First-principles data

HSE06-D3(BJ) run on α-cristobalite SiO2(101) surface with 4.9 NH2/nm², band of the wag of NH2 bonded to Hf and Si (the higher in wavenumber of 2 such; one mode per cell) at the reacting site after the step N-H* + HfCl4 → N-HfCl3* + HCl, cell area 1.6 nm² (remark: such values missed their lab check in r2SCAN+rVV10; one of several forms of this termination; the product may have lower forms) finished: harmonic wavenumber = 978 cm-1
DFT-PBEsol run on bare Ru(0001), band of the rock of CH3 bonded to C (2 modes per cell) at the reacting site before the step Et* + H* → C2H6 (earlier: C2H6 dissociates at a bond to H), 1.0 nm² cell (remark: such values missed their lab check in r2SCAN+rVV10) finished: harmonic wavenumber (intensity-weighted mean) = 966 cm-1
HSE06 at r2SCAN's lattice run on diamond cubic Si (Fd-3m), S on Si's site next to interstitial N, charge +1, Cs symmetry, local vibrational mode: the 3rd highest of 3, mostly of atoms other than the defect's N and S finished: harmonic wavenumber (64-site cell, one k-point) = 612 cm-1
DFT-PBEsol run on otherwise H-covered Ge(001)-2×1, with its top layer of Si, band of the antisymmetric stretch of H bonded to two Si (one mode per cell) at the reacting site after the step Cl* + H* → HCl(g) (with both atoms from the first of two neighbouring top atoms that aren't dimerised (SiH-Cl and SiH-H); each site atom also has an outer H), cell area 2.6 nm² (remark: the product may have lower forms) finished: harmonic wavenumber = 1602 cm-1